Task: estimate the DFT-r2SCAN result for monoclinic AlTaO4 (P21/c, #14).
Answer: mean phonon frequency (Al) 372 cm-1, mean phonon frequency (Ta) 173 cm-1 and mean phonon frequency (O) 487 cm-1

Q: What does r2SCAN and r2SCAN+rVV10 give for monoclinic InAl2As3 (Cc, #9)?
A: The highest polar longitudinal frequency is 384 cm-1.

Task: estimate the r2SCAN+rVV10 result for tetragonal CuAuIn2Te4 (I-4, #82) (remark: without LO-TO splitting).
Answer: top optical phonon 176 cm-1

Task: estimate the r2SCAN with spin–orbit coupling result for conduction electrons in monoclinic Ca3B2S6 (C2/c, #15).
Answer: highest power factor over relaxation time (300 K) 11 ×10¹⁰ W/(m K² s), highest power factor over relaxation time (600 K) 20 ×10¹⁰ W/(m K² s) and highest power factor over relaxation time (900 K) 25 ×10¹⁰ W/(m K² s)

Q: What does DFT-r2SCAN give for orthorhombic LaPtO3 (Pbcm, #57)?
A: The rms displacement along one axis at 298 K (La) is 0.078 Å, the rms displacement along one axis at 298 K (Pt) is 0.068 Å and the rms displacement along one axis at 298 K (O) is 0.091 Å.

Q: What does DFT-r2SCAN give for trigonal PbB2O3F2 (P31m, #157)?
A: The largest shear thickness coupling k2 is 10.3 %, the largest clamped film e31f is 1.08 C/m² and the largest harvesting figure is 9.4 GPa.

Q: What does HSE06 with spin–orbit coupling give for conduction electrons in orthorhombic RuC4O4 (Ibam, #72)?
A: The highest power factor over relaxation time (300 K) is 36 ×10¹⁰ W/(m K² s), the highest power factor over relaxation time (600 K) is 55 ×10¹⁰ W/(m K² s) and the highest power factor over relaxation time (900 K) is 62 ×10¹⁰ W/(m K² s).

Q: What does HSE06 with spin–orbit coupling give for Sc2Rh5SiB2 (P4/mbm)?
A: The undoped Seebeck coefficient with scattering by density of states (300 K) is -11 μV/K, the undoped Seebeck coefficient with scattering by density of states (600 K) is -18 μV/K and the undoped Seebeck coefficient with scattering by density of states (900 K) is -23 μV/K.

Task: estimate the r2SCAN+rVV10 result for RbKNa2S2 (P4mm).
Answer: highest phonon frequency 285 cm-1, highest longitudinal phonon frequency at gamma 285 cm-1, mean phonon frequency 147 cm-1, Debye temperature of the mean phonon frequency 283 K, widest phonon gap 0 cm-1 and zero point energy 27.4 meV/atom

Task: estimate the DFT-r2SCAN result for tetragonal Li2RhF6 (P42/mnm, #136).
Answer: energy of formation -2.42 eV/atom

Task: estimate the HSE06 with spin–orbit coupling result for orthorhombic BaGa2Te4 (Cccm, #66).
Answer: undoped Seebeck coefficient (600 K) -405 μV/K and undoped Seebeck coefficient (900 K) -289 μV/K

Q: What does r2SCAN+U and HSE06 give for orthorhombic Na2Co(HPO3)2 (P212121, #19) (remark: signs depend on the cell's orientation)?
A: The piezoelectric strain coefficient (d14) is 2.1 pC/N, the piezoelectric strain coefficient (d25) is 2.0 pC/N and the piezoelectric strain coefficient (d36) is -0.1 pC/N.

Task: estimate the r2SCAN with spin–orbit coupling result for positive charge carriers (holes) in cubic BiRhS (P213, #198) (remark: The undoped crystal's own electrons and holes change the coefficient by 10 μV/K or more up to 10¹⁹ per cm³ at 600 K and up to 10²⁰ at 900 K, and the second set's often at heavier doping and lower temperature too. Those values hang on the gap, and on giving electrons and holes the same relaxation time. r2SCAN usually makes a gap too narrow. HSE06 gives these bands a gap of 0.74 eV).
Answer: Seebeck coefficient at 600 K (doping 1e+18 per cm³) 243 μV/K, Seebeck coefficient at 600 K (doping 1e+19 per cm³) 390 μV/K, Seebeck coefficient at 600 K (doping 1e+20 per cm³) 246 μV/K and Seebeck coefficient at 600 K (doping 1e+21 per cm³) 90 μV/K

Q: What does r2SCAN with spin–orbit coupling give for monoclinic InGa2AlS6 (C2/c, #15)?
A: The undoped Seebeck coefficient (best conducting, 900 K) is -422 μV/K, the undoped Seebeck coefficient (second, 900 K) is -934 μV/K and the undoped Seebeck coefficient (third, 900 K) is -908 μV/K.

Q: What does r2SCAN+rVV10 give for tetragonal AgMg2GaSe4 (I-42m, #121)?
A: The nearest neighbours (Ga–Se) is 2.41 Å, the nearest neighbours (Mg–Se) is 2.56 Å and the nearest neighbours (Ag–Se) is 2.66 Å.

Task: estimate the r2SCAN+rVV10 result for orthorhombic CsLa2CuTeS3 (Cmcm, #63).
Answer: isochoric specific heat at 298 K 0.272 J/(g K)

Task: estimate the DFT-r2SCAN result for orthorhombic Sr2Ge (Pnma) (remark: without LO-TO splitting).
Answer: top optical phonon 154 cm-1

Task: estimate the PBEsol with spin–orbit coupling result for Mg2PtSi (P63/mmc).
Answer: plasma energy 4.3 eV, root mean square Fermi speed 0.74 ×10⁶ m/s, states of both spins at Fermi level 0.22 per eV per atom, electron phonon coupling lambda 0.27, transport electron phonon coupling 0.25 and phonon energy below which half of the transport coupling lies 15 meV

Task: estimate the DFT-r2SCAN result for orthorhombic LiCaSb (Pnma, #62) (at 600 K).
Answer: frequency below which heat is carried in 100 nm grains (50%) 58 cm-1 and frequency below which heat is carried in 100 nm grains (90%) 107 cm-1

Q: What does r2SCAN with spin–orbit coupling give for conduction electrons in triclinic Sr2As6O11 (P1, #1)?
A: The Seebeck coefficient at 300 K (doping 1e+18 per cm³) is -643 μV/K, the Seebeck coefficient at 300 K (doping 1e+19 per cm³) is -445 μV/K, the Seebeck coefficient at 300 K (doping 1e+20 per cm³) is -250 μV/K and the Seebeck coefficient at 300 K (doping 1e+21 per cm³) is -75 μV/K.

Task: estimate the DFT-r2SCAN result for L12 Cu3Ag.
Answer: rms displacement along one axis at 298 K (Cu) 0.093 Å and rms displacement along one axis at 298 K (Ag) 0.081 Å

Q: What does DFT-r2SCAN give for Mg2B2O5 (P-1)?
A: The electronic permittivity is 2.69, the ionic permittivity is 4.00, the refractive index is 1.64, the birefringence is 0.077, the reflectance below the gap is 0.059 and the electronic polarisability is 7.33 Å³ per formula unit.
As measured, Mg2B2O5 (suanite, P21/c) has a refractive index of 1.639 (at 589 nm, biaxial crystal).

Q: What does HSE06 with spin–orbit coupling give for electrons in CaSnSiO5 (C2/c)?
A: The Seebeck coefficient at 300 K (doping 1e+18 per cm³) is -385 μV/K, the Seebeck coefficient at 300 K (doping 1e+19 per cm³) is -196 μV/K and the Seebeck coefficient at 300 K (doping 1e+20 per cm³) is -60 μV/K.

Q: What does DFT-r2SCAN give for alpha-LiAlO2 (R-3m, #166)?
A: The energy of formation is -2.97 eV/atom.
Measurements on LiAlO2 (γ, P41212) find a formation enthalpy of -1188.7 kJ/mol (298.15 K, solution calorimetry).

Task: estimate the r2SCAN with spin–orbit coupling result for conduction electrons in monoclinic CdSe2O5 (C2/c, #15).
Answer: Seebeck coefficient at 300 K (doping 1e+18 per cm³) -565 μV/K, Seebeck coefficient at 300 K (doping 1e+19 per cm³) -368 μV/K, Seebeck coefficient at 300 K (doping 1e+20 per cm³) -180 μV/K and Seebeck coefficient at 300 K (doping 1e+21 per cm³) -57 μV/K

Task: estimate the r2SCAN+rVV10 result for rhombohedral BiScSe3 (R3m, #160) (at 600 K).
Answer: frequency below which heat is carried (50%) 34 cm-1 and frequency below which heat is carried (90%) 92 cm-1

Q: What does r2SCAN and r2SCAN+rVV10 give for monoclinic CaSb2S4 (C2, #5)?
A: The static permittivity is 31.1.

Task: estimate the HSE06 with spin–orbit coupling result for positive charge carriers (holes) in orthorhombic ScInTe3 (Cmc21, #36).
Answer: Seebeck coefficient at 600 K (doping 1e+18 per cm³) 478 μV/K, Seebeck coefficient at 600 K (doping 1e+19 per cm³) 287 μV/K and Seebeck coefficient at 600 K (doping 1e+20 per cm³) 140 μV/K

Task: estimate the r2SCAN with spin–orbit coupling result for orthorhombic ScIrGe (Pnma, #62) (remark: The undoped crystal's own electrons and holes change the coefficient by 10 μV/K or more up to 10²¹ per cm³ at 300 K, up to 10²¹ at 600 K and up to 10²¹ at 900 K, and the second set's often at heavier doping and lower temperature too. Those values, of which some even have their sign reversed, hang on the overlap, and on giving electrons and holes the same relaxation time. HSE06 gives these bands no gap).
Answer: undoped Seebeck coefficient with scattering by density of states (300 K) 6 μV/K, undoped Seebeck coefficient with scattering by density of states (600 K) 6 μV/K and undoped Seebeck coefficient with scattering by density of states (900 K) 2 μV/K

Q: What does r2SCAN+U give for perovskite InCrO3 (at 600 K)?
A: The cubic forces at classical thermal displacements percent of harmonic is 20, the four phonon percent of heat carrying phonons scattering is 22 and the tunnelling percent of conductivity is 31.

Task: estimate the r2SCAN with spin–orbit coupling result for conduction electrons in monoclinic Be2Ge2AsP3 (C2, #5) (remark: The undoped crystal's own electrons and holes change the coefficient by 10 μV/K or more up to 10¹⁸ per cm³ at 900 K, and the second set's often at heavier doping and lower temperature too. Those values hang on the gap, and on giving electrons and holes the same relaxation time. r2SCAN usually makes a gap too narrow. HSE06 gives these bands a gap of 1.44 eV).
Answer: highest power factor over relaxation time (300 K) 6.1 ×10¹⁰ W/(m K² s), highest power factor over relaxation time (600 K) 25 ×10¹⁰ W/(m K² s) and highest power factor over relaxation time (900 K) 55 ×10¹⁰ W/(m K² s)

Task: estimate the r2SCAN+rVV10 result for monoclinic GeSi2As3 (C2/m, #12).
Answer: mean phonon frequency (Ge) 193 cm-1, mean phonon frequency (Si) 342 cm-1 and mean phonon frequency (As) 168 cm-1